Calculated properties

crystal, space group, case, functional, remark, result
ordered Hg0.5Zn0.5S, "Cm, #8", -, PBEsol, -, hole effective mass mh* harmonically averaged over directions 0.179 m_e; Voigt–Reuss–Hill shear modulus 23.62 GPa; Young's modulus (Voigt–Reuss–Hill average) 63.56 GPa; Poisson's ratio (Voigt–Reuss–Hill average) 0.346; longitudinal sound velocity vl (polycrystalline) 4.010 km/s
GaSeS, "Pmna, #53", -, TASK, -, hole effective mass mh* harmonically averaged over directions 0.662 m_e
KBeSb, "P63/mmc, #194", -, rVV10, -, hole effective mass mh* harmonically averaged over directions 0.281 m_e
Mg2LaZnP3, "P63/mmc, #194", -, WC, -, hole effective mass mh* harmonically averaged over directions 0.256 m_e
SrPb4Se5, "Immm, #71", -, r²SCAN, -, hole effective mass mh* harmonically averaged over directions 0.215 m_e
Ag2Ga2SeSTe2, "C2, #5", -, WC, -, hole effective mass mh* harmonically averaged over directions 0.182 m_e
Rb2LiIrI5Br, "Cm, #8", -, vdW-DF2, doubtful, hole effective mass mh* harmonically averaged over directions 2.135 m_e
Cd4SbAsBr2, "I-4, #82", -, optB88-vdW, -, hole effective mass mh* harmonically averaged over directions 0.869 m_e
Zn4SSeTe2, "P3m1, #156", -, PBEsol, -, hole effective mass mh* harmonically averaged over directions 0.221 m_e; Voigt–Reuss–Hill shear modulus 26.22 GPa; Young's modulus (Voigt–Reuss–Hill average) 68.37 GPa; second-order elastic constant C11 94.30 GPa; second-order elastic constant C12 41.85 GPa
CaAgGaTe3, "Cm, #8", -, PBEsol, doubtful: the gap is so narrow that the bands may be inverted, hole effective mass mh* harmonically averaged over directions 0.460 m_e
Ge2SO3, P21, -, HSE06, doubtful, hole effective mass mh* harmonically averaged over directions 3.643 m_e
LiLa2NbO6, "R3, #146", -, PBEsol, -, hole effective mass mh* harmonically averaged over directions 1.433 m_e
GaAl4P5, I-4m2, -, PBEsol, -, hole effective mass mh* harmonically averaged over directions 0.318 m_e; Voigt–Reuss–Hill shear modulus 47.11 GPa; Young's modulus (Voigt–Reuss–Hill average) 119.6 GPa; second-order elastic constant C11 158.7 GPa; second-order elastic constant C12 35.92 GPa
ScGaN2, R-3m, on the lattice of ScInN2, SCAN, -, hole effective mass mh* harmonically averaged over directions 0.599 m_e
ordered Ge0.75Si0.25, "P-4m2, #115", at 6 GPa, PBEsol, -, hole effective mass mh* harmonically averaged over directions 0.123 m_e
LiCd2GaS4, "I-42m, #121", -, r²SCAN, -, hole effective mass mh* harmonically averaged over directions 0.527 m_e
Ba4AsSe2Br, "P2/m, #10", -, PBEsol, -, hole effective mass mh* harmonically averaged over directions 0.384 m_e; Voigt–Reuss–Hill shear modulus 20.11 GPa; Young's modulus (Voigt–Reuss–Hill average) 50.72 GPa; Poisson's ratio (Voigt–Reuss–Hill average) 0.261; longitudinal sound velocity vl (polycrystalline) 3.528 km/s
Bi3InS6, "R3m, #160", -, r2SCAN+D3(BJ), -, hole effective mass mh* harmonically averaged over directions 1.008 m_e
Na2HgBr2I2, P1, -, PBEsol, -, hole effective mass mh* harmonically averaged over directions 1.028 m_e; Voigt–Reuss–Hill shear modulus 1.50 GPa; Young's modulus (Voigt–Reuss–Hill average) 4.19 GPa; Poisson's ratio (Voigt–Reuss–Hill average) 0.393; longitudinal sound velocity vl (polycrystalline) 1.448 km/s
CsIrS2, "R-3m, #166", -, r²SCAN, -, hole effective mass mh* harmonically averaged over directions 0.796 m_e
SnSiO3, "R-3, #148", -, r2SCAN-L, -, hole effective mass mh* harmonically averaged over directions 0.528 m_e
BeAl2Te4, I-4, -, r²SCAN, -, hole effective mass mh* harmonically averaged over directions 0.365 m_e
BaCdO2, "R-3m, #166", -, LDA, -, hole effective mass mh* harmonically averaged over directions 0.857 m_e
Li3Lu2ScSe6, "P-31m, #162", -, r²SCAN, -, hole effective mass mh* harmonically averaged over directions 0.402 m_e